Simulation summary

Compound, Symmetry, Functional, Formation enthalpy [eV per atom]
ordered In0.5Al0.5Cl2, I41/a, r2SCAN+rVV10, -1.60
Tl2TaOF5, Cm, r2SCAN+rVV10, -2.81
AcS, Fm-3m, PBE, -2.02
CsBi2F7, Cmmm, r²SCAN, -2.70